{"formula": "hydroxylated wurtzite ZnO(0001) (5.6 bridging OH nm⁻²)", "case": "reaction O-SnBr3* + H2O → O-SnBr2(OH)* + HBr (co-reactant's ligand exchange; following O-H* + SnBr4 → O-SnBr3* + HBr; the grafted Sn is bonded to one O and one OH of the surface), 1.08 nm² cell", "xc": "RPBE//r²SCAN+rVV10", "remark": "r2SCAN+rVV10 missed its lab check on barriers; a lower path may exist; other bonds change too; the barrier may be largely the molecule's release from another site; the polar slab has an unscreened field; the products lie above the transition state; the reference surface relaxed to a lower form; the saddle covers only part of the step; the saddle may be that of another motion", "activation barrier relative to the adsorbed state [eV]": 0.71, "ETS relative to separated reactants [eV]": 0.03, "energetic span of the reaction path, desorption included (largest rise from any state to a later one) [eV]": 1.27}
{"formula": "α-cristobalite SiO2(101) with 4.9 single silanols per nm²", "case": "reaction O-H* + Co(acac)2 → O-Co(acac)* + Hacac (first ligand exchange), 1.63 nm² cell", "xc": "rev-vdW-DF2//r²SCAN+rVV10", "remark": "r2SCAN+rVV10 missed its lab check on barriers", "activation barrier relative to the adsorbed state [eV]": 0.40, "reverse activation energy from the adsorbed products [eV]": 0.01, "energetic span of the reaction path, desorption included (largest rise from any state to a later one) [eV]": 1.29}
{"formula": "β-Si3N4(0001) with OH and NH coverages of 6.0 and 6.0 nm⁻²", "case": "etch step (*N)2(*NH)Si(OH) + HF(g) + NH3(g) → (*N)(*NH)SiF(OH) + *NH + NH3(g) (HF breaking the Si-N back bond (to *N), with NH3 as the proton's relay), 1.50 nm² cell", "xc": "rev-vdW-DF2//r²SCAN+rVV10", "remark": "r2SCAN+rVV10 missed its lab check on barriers; a higher saddle may lie on the way; a proton is already shared or passed in the adsorbed state; the saddle covers only a later part of the step; the surface is metastable, as it has a lower form", "activation barrier relative to the adsorbed reactants [eV]": 1.43, "overall reaction barrier, taken as the greatest climb from any state to a later one on the energy profile including desorption [eV]": 1.57}
{"formula": "bare rutile-phase TiO2(110) slab", "case": "ligand transfer O* + PCl3 → O-PCl2* + Cl*, which hands Cl to a top Ti atom (originally bonded to 5 O), 1.15 nm² cell", "xc": "RPBE//r²SCAN+rVV10", "remark": "not checked against measurements; a higher saddle may lie on the way; a lower path may exist; a spin crossing wasn't calculated; its electronic state is in doubt; other bonds change too; sensitive to the slab's thickness; the saddle covers only a later part of the step; the surface has already gained unpaired spins", "activation barrier relative to the adsorbed state [eV]": 0.02, "highest overall barrier between any state and a later state on the energy profile [eV]": 1.30}